Computed values

CaPd<sub>4</sub>Ga<sub>2</sub>Al [R-3m, No. 166], neutral vacancy on the Ga sublattice, 32-atom simulation cell, with respect to the elemental phases; DFT-r2SCAN (remark: doubtful); formation energy 2.1 eV
RhPtCu<sub>2</sub> [P4/mmm, No. 123], neutral vacancy on the Rh sublattice, 32-atom simulation cell, with respect to the elemental phases; PET-OMat-S (machine-learned potential); formation energy 0.6 eV
Sc<sub>4</sub>CdZnO<sub>8</sub> [F-43m, No. 216], neutral vacancy on the O sublattice (next to 3 Sc and 1 Zn), 28-atom simulation cell, with respect to the elemental phases; MACE-MPA-0 (machine-learned potential); formation energy 5.9 eV
WRhPt<sub>14</sub> [P4/mmm, No. 123], neutral Rh-on-Pt antisite defect (site 5 of 5), 32-atom simulation cell, with respect to the elemental phases; GAM (remark: doubtful: it includes the strain energy of another functional's geometry); formation energy -0.1 eV